{"compound": "Si1 Ta2", "space_group": "I4/mcm, No. 140", "system": "rhodium dopant on a tantalum site, 1 out of 16", "method": "r2SCAN", "mean density of states in a window of roughly ±0.4 eV centred on EF [states/eV per atom]": 0.532}
{"compound": "Ca1 Sc1 Sn6", "space_group": "P4/mmm, No. 123", "method": "HSE06", "mean density of states in a window of roughly ±0.4 eV centred on EF [states/eV per atom]": 0.387}
{"compound": "In4GaAs5", "space_group": "R3m", "system": "(11-20) surface, 8.5 Å film", "method": "r2SCAN", "conduction band minimum below the vacuum level [eV]": 3.95}
{"compound": "As3 In4 N1", "space_group": "P-4m2, No. 115", "method": "HSE06", "calculated HOMO-LUMO gap [eV]": 0.000}
{"compound": "Ca1 In3", "space_group": "P63/mmc, No. 194", "system": "neutral calcium antisite on the indium site, periodic cell with 24 atoms", "method": "HSE06", "mean density of states in a window of roughly ±0.4 eV centred on EF [states/eV per atom]": 0.449}
{"compound": "La5Si2Te", "space_group": "Fmmm", "method": "LDA", "mean density of states in a window of roughly ±0.4 eV centred on EF [states/eV per atom]": 1.159}
{"compound": "Ag1 Ba1 Ga1 Mg1", "space_group": "R3m, No. 160", "method": "HSE06", "mean density of states in a window of roughly ±0.4 eV centred on EF [states/eV per atom]": 0.515}
{"compound": "Ca2 Pd3 Sb4 Ti1", "space_group": "C222, No. 21", "method": "MS-B86bl", "mean density of states in a window of roughly ±0.4 eV centred on EF [states/eV per atom]": 0.400, "spin polarisation of the electronic states near the Fermi level [%]": 18.63, "maximum spin magnetic moment on a single atom [μB]": 0.487}
{"compound": "Pt7Au2", "space_group": "P-31m", "system": "(0001) surface, 20.6 Å film", "method": "TM", "vacuum work function [eV]": 5.74}
{"compound": "Cs2 Li1 O4 P1", "space_group": "Cmc21, No. 36", "system": "neutral interstitial hydrogen, periodic cell with 32 atoms", "method": "PBEsol+D3(BJ)", "total spin moment ms of the cell [μB]": 0.945}
{"compound": "As1 O4 Pd1", "space_group": "I41md, No. 109", "system": "(110) facet, 4.6 Å thick layer", "method": "PBEsol", "vacuum work function [eV]": 7.10}
{"compound": "Sb1 Sc2 Te1", "space_group": "R3m, No. 160", "system": "(11-20) facet, 6.0 Å thick layer", "method": "PET-OMat-S (machine-learned potential)", "surface energy per unit area [J m-2]": 0.74}
{"compound": "tetragonal PbTiO3", "space_group": "P4mm, No. 99", "system": "selenium dopant on a titanium site, 1 out of 8", "method": "r2SCAN", "unit-cell parameter a [angstrom]": 3.883, "lattice constant c [angstrom]": 4.508, "average distance from the dopant site to its 5 nearest neighbors [angstrom]": 2.035, "ΔV_atom/V_atom [%]": 2.612}
{"compound": "Ca2 Cl1 N1", "space_group": "P63/mmc, No. 194", "system": "(11-20) facet, 3.6 Å thick layer", "method": "r2SCAN", "conduction band minimum below the vacuum level [eV]": 1.39}
{"compound": "Be1 S1 Se2 Zn2", "space_group": "Imm2, No. 44", "system": "(100) facet, 7.6 Å thick layer", "method": "sX-LDA", "conduction band minimum below the vacuum level [eV]": 3.34}
{"compound": "SnGe10Si", "space_group": "P3m1", "system": "neutral Ge-on-Sn antisite, 48-atom cell, from the pure elements", "method": "HSE06", "remark": "doubtful: it includes the strain energy of another functional's geometry", "formation enthalpy [eV]": -0.40}
{"compound": "Mg2BeCd3Te6", "space_group": "P3m1", "method": "PBEsol+D3(BJ)", "calculated max. energy gap near EF [eV]": 1.028, "calculated HOMO-LUMO gap [eV]": 1.028}
{"compound": "F2 O4 Pb2 S1", "space_group": "C2/c, No. 15", "system": "(001) facet, 4.1 Å thick layer", "method": "r2SCAN", "ionization potential [eV]": 6.69}
{"compound": "Pt1 S1 Se1", "system": "2D slab", "method": "HSE06", "conduction band minimum below the vacuum level [eV]": 4.29}
{"compound": "Pa3As4", "space_group": "I-43d", "system": "P substituting for As, 1 in 16", "method": "r²SCAN+D4+SOC", "mean density of states in a window of roughly ±0.4 eV centred on EF [states/eV per atom]": 1.765}
{"compound": "Na1 Rh1 Se2", "space_group": "R-3m, No. 166", "system": "neutral rhodium antisite on the sodium site, 28-atom cell, chemical potentials of the pure elements", "method": "r2SCAN", "formation enthalpy [eV]": 3.29}
{"compound": "Cd1 Pb2 Sn1 Te4", "space_group": "P2/m, No. 10", "method": "PBEsol", "D_calc [g/cm³]": 7.762, "average nearest-neighbour interatomic distance [angstrom]": 3.092, "unit-cell parameter a [angstrom]": 7.650, "length of lattice vector b [angstrom]": 4.441, "lattice constant c [angstrom]": 7.722, "lattice angle β of the conventional cell [°]": 109.5}
{"compound": "Hf1 S8 V2 Zr1", "space_group": "C2/m, No. 12", "system": "2D slab, 2-layer", "method": "r2SCAN", "ionization potential [eV]": 6.25}
{"compound": "Cu1 Ga4 Ni2 Y1", "space_group": "R-3m, No. 166", "system": "(11-20) facet, 4.1 Å thick layer", "method": "PBEsol", "surface energy per unit area [J m-2]": 1.36}